formula	space group	expt.	theory	remark	formation energy per atom [eV atom⁻¹]
LiRbTe	F-43m	-	r2SCAN	-	-0.96
SrCa2As2P	Amm2	-	TM	-	-1.11
Ca2RhNiGe2	P-4m2	-	MS-B86bl	doubtful: it relaxed to a cell whose proportions differ from the given one's by over 8%	-0.60
In2Ga2TeS5	Cm	-	PET-OMAD-S+D3(BJ) (machine-learned potential)	-	-0.65
W6PtAl	Pm-3	-	LDA	-	-0.07
MoB-type WB	-	formation enthalpy -17 kcal/mol (298 K)	r2SCAN	-	-0.38
Lu6AlGaN2	Fm-3m	-	HSE06	-	-1.02
SnBi4S7	P-3m1	-	HSE06	doubtful: it includes the strain energy of another functional's geometry	-0.33
NbRh2Al	P4/mmm	-	r2SCAN+rVV10+SOC	-	-0.83
NbNiSi	P-62m	-	mBEEF	-	-0.62
NaTaN2	I-42d	-	PET-MAD-S 1.6 (machine-learned potential)	-	-1.11
BaPb2Te3	P-3m1	-	r2SCAN	-	-1.02
MgY2Sc	P4/mmm	-	HSE06	-	-0.05
KBa2InBr6	R3	-	r2SCAN	-	-2.12
MnAlO3	R-3	-	PBEsol	not the ground state	-2.28
Au6Bi3Te2Se	Cm	-	mBEEF	-	-0.10
MgSnP2O8	C2/m	-	SevenNet-0 (machine-learned potential)	-	-2.25
ZrSn2	Cmcm	-	HSE06	-	-0.45
InGaTeS2	Cmc21	-	r2SCAN+D3(BJ)+SOC	-	-0.70
K2Na2Cu4Te3Se	Cm	-	r2SCAN	-	-0.67
Ga2SnTe	I-42d	-	HSE06	-	-0.20
NbIrAgAl	F-43m	-	r2SCAN	-	-0.33
IrNi2GaB	P4/mmm	-	OFR2	-	-0.17
TaSn3S5TeSe2	Pm	-	HSE06	doubtful: it includes the strain energy of another functional's geometry	-0.49